Computed values

crystal & space group & case & method & remark & specific surface energy [J m-2] \\
\hline
KMnCl$_{3}$ (potassium manganese chloride) & Pnma & (012) face & r2SCAN+rVV10 & - & 0.39 \\
(10-11) Pd$_{3}$Ge$_{4}$ surface & R-3m & - & DFT-PBEsol & - & 0.87 \\
(101) AlMg$_{2}$CuSe$_{4}$ surface & I-42m & - & r2SCAN+rVV10 & - & 0.66 \\
(201) ZnPtSr surface & Pnma & - & DFT (LDA) & - & 0.98 \\
(111) antifluorite dicalcium silicide surface & - & - & DFT-r2SCAN & - & 0.55 \\
(01-13) SnSeS surface & P3m1 & - & r2SCAN+rVV10 & - & 0.34 \\
(0001) Nb$_{2}$ZrC$_{2}$ surface & R-3m & - & DFT-r2SCAN & - & 2.56 \\
(130) ZrHf$_{2}$N$_{4}$ surface & Cmcm & - & DFT-r2SCAN & - & 1.76 \\
(10-2) AlCa$_{2}$PN$_{4}$ surface & P2$_{1}$/m & - & DFT-r2SCAN & - & 1.41 \\
(112) LaSeS surface & P2$_{1}$/c & - & r2SCAN+rVV10 & - & 0.76 \\
(10-10) InVTiC surface & P-3m1 & - & DFT-r2SCAN & - & 1.80 \\
(11-28) BiBa$_{3}$BO$_{3}$ surface & P6$_{3}$/mmc & - & r2SCAN+rVV10 & - & 0.76 \\
(011) Mo$_{4}$N$_{3}$ surface & Imm2 & - & DFT-r2SCAN & - & 2.29 \\
(01-15) ordered Hf$_{0.75}$Zr$_{2.25}$O surface & R32 & - & DFT-r2SCAN & - & 2.11 \\
(01-18) Y$_{3}$N$_{2}$ surface & R-3m & - & r2SCAN+rVV10 & - & 1.26 \\
Sr2NiTeO6 & I4/m & (101) surface & r2SCAN+U & may be polar & 1.81 \\